PBEsol+U+V predicts that orthorhombic RbFeAl2F9 in Cmmm, #65 (element: Fe) has an average U value from linear response theory of 7.21 eV, a mean extended Hubbard parameter V for metal–ligand pairs (linear response) of 1.32 eV and a fraction of d character at the top of the valence band in PBEsol+U+V of 92 %. DFT (r2SCAN) predicts that hexagonal Zr3V2Sn3C in P6_3/mcm, #193 has a ρ_calc of 7.70 g/cm³, a decomposition energy ΔE_d (compound minus competing phases) of 10 meV atom⁻¹, an atomisation energy per atom of 5.45 eV/atom and an electronic DOS g(E_F) of 0.22 per eV per atom. r2SCAN+rVV10 predicts that monoclinic rubidium hexaiodostannate(IV) in P2_1/c, #14 has a magnetization M of 0.00 μ_B/atom. r2SCAN+rVV10 gives cubic Rb3PSe4 in I-43m, #217 a calculated VBM–CBM gap of 2.18 eV. DFT (PBE) gives orthorhombic elemental chlorine in Cmce, #64 (no spin) a ρ_calc of 1.65 g/cm³ and an atomisation energy per atom of 1.48 eV/atom. As measured, Cl (solid, Cmce) has a cohesive energy of 1.39 eV per atom (heat of atomization at 300 K or melting point, whichever lower). As measured, Cl2 (orthorhombic, Cmce) has a density of 2030 kg/m³. r2SCAN+U predicts that monoclinic Pr2CoPtO6 in P2_1/c, #14 has an average volume per atom of 12.5 A^3/atom. DFT (r2SCAN) gives tetragonal Li4GdLuIn2 in P4/mmm, #123 a bulk modulus B_0 of 45 GPa. DFT (r2SCAN) gives hexagonal LaMgPt in P-62m, #189 a ρ_calc of 8.43 g/cm³, a decomposition energy ΔE_d (compound minus competing phases) of -33 meV atom⁻¹, an atomisation energy per atom of 4.73 eV/atom and an electronic DOS g(E_F) of 0.79 per eV per atom.